crystal  case  functional  remark  result
an N vacancy near the interface of Si3N4 on the polar faces of Al0.25Ga0.75N  4.0 Å into the amorphous Si3N4 from interface 2, the N face, (000-1), of Al0.25Ga0.75N against Si3N4, at a site bonded to 3 Si  HSE06  one site in one model; a metastable level; not converged with the cell's size; this method missed its lab check; includes rebonding  mass-weighted structural difference between the equilibrium geometries in charge states +3 and +2 10.5 amu^½ Å
H interstitial near the amorphous HfO2/amorphous In3GaZn2O8 interface  5.6 Å into the amorphous HfO2 from interface 2, bonded to 1 Hf + 1 O at charge +1, bonded to 2 Hf at charge -1  HSE06  one site in one model; one charge is only metastable; this method missed its lab check; includes rebonding  mass-weighted structural difference between the equilibrium geometries in charge states +1 and -1 13.4 amu^½ Å
monoclinic hafnium(IV) oxide  Mo in an interstitial position, net spin 1 μB at charge -1 and 0 μB at charge -2  r2SCAN  -  generalised configuration coordinate offset ΔQ between the -1 and -2 charge states 5.30 amu^½ Å; maximum atomic displacement between charge states -1 and -2 0.28 angstrom
elemental silicon (Si)  As–vacancy pair, net spin 0 μB at charge +1 and 1 μB at charge 0  HISS  -  generalised configuration coordinate offset ΔQ between the +1 and 0 charge states 1.86 amu^½ Å; maximum atomic displacement between charge states +1 and 0 0.22 angstrom